Calculated properties

[PBEsol+U] Cs2MnF4 (I4/mmm): net magnetization = 0.71 Bohr magnetons per atom
[r2SCAN] Fe3Pt2Pd3 (P-4m2), +3% biaxial strain in the (001) plane: net magnetization = 1.41 Bohr magnetons per atom
[OFR2] Ti-Ir-Co compound Ti2IrCo (R-3m, #166): net magnetization = 0.00 Bohr magnetons per atom
[rVV10] ZrVS3Se (Pm), +0.75% uniaxial strain along [010]: net magnetization = 0.17 Bohr magnetons per atom
[HSE06] Mg2MoInO6 (magnesium molybdenum indium oxide) (R3, #146): net magnetization = 0.10 Bohr magnetons per atom
[PBEsol] Sc-Co-Pt compound Sc3CoPt2 (P4/mmm, #123), +1.5% biaxial strain in the (001) plane, other dimensions held (remark: doubtful): net magnetization = 0.07 Bohr magnetons per atom
[PBEsol] MnGaAl2 (I4/mmm): net magnetization = 0.46 Bohr magnetons per atom
[PBEsol+U+D3(BJ)] NpSeO5, two-dimensional crystal: net magnetization = 0.14 Bohr magnetons per atom
[r2SCAN] Ti-Co-Cu-Al compound Ti4CoCu8Al3 (P4/mmm, #123), -0.8% biaxial strain in the (001) plane (remark: doubtful): net magnetization = 0.33 Bohr magnetons per atom
[PBEsol] V2CoNi2Si4 (vanadium cobalt nickel silicide) (P3m1, #156): net magnetization = 0.16 Bohr magnetons per atom
[PBEsol] Mn-Pd-Ga compound Mn2Pd8Ga (C2/m, #12) (remark: not the ground state): net magnetization = 0.83 Bohr magnetons per atom
[r2SCAN] Mn-Ni-In compound Mn2NiIn3 (P4/mmm, #123), +1% biaxial strain in the (110) plane: net magnetization = 1.14 Bohr magnetons per atom
[r²SCAN+D3(BJ)-ATM] C2CuN2Se2 (C2/m): net magnetization = 0.11 Bohr magnetons per atom
[r2SCAN] CsRb3Gd4S8 (R-3m): net magnetization = 1.75 Bohr magnetons per atom
[vdW-DF-cx] Ag3VSe4 (silver vanadium selenide) (Imm2, #44): net magnetization = 0.06 Bohr magnetons per atom
[HSE06] Fe-Co-Pt compound Fe4CoPt3 (P4/mmm, #123): net magnetization = 2.05 Bohr magnetons per atom
[PBEsol] Na2CuF4 (sodium copper fluoride) (P21/c, #14), +1.2% biaxial strain in the (010) plane: net magnetization = 0.14 Bohr magnetons per atom
[LDA] Cs2RuF6 (cesium ruthenium fluoride) (P-3m1, #164): net magnetization = 0.22 Bohr magnetons per atom
[r2SCAN] BaNi4InO7 (barium nickel indium oxide) (F-43m, #216): net magnetization = 0.69 Bohr magnetons per atom
[r2SCAN] Mn2IrAl2B2 (manganese iridium aluminum boride) (Cmmm, #65): net magnetization = 0.47 Bohr magnetons per atom
[rSCAN] MnCu2Ga (P4/mmm) (remark: not the ground state): net magnetization = 0.92 Bohr magnetons per atom
[r2SCAN] Sc-Fe-Co-Al compound Sc2Fe2CoAl (C2/m, #12), -2% biaxial strain in the (100) plane: net magnetization = 0.63 Bohr magnetons per atom
[PBEsol] W-Co-Ni compound WCo3Ni4 (I4/mmm, #139): net magnetization = 0.55 Bohr magnetons per atom
[LDA] β-oxygen: net magnetization = 1.00 Bohr magnetons per atom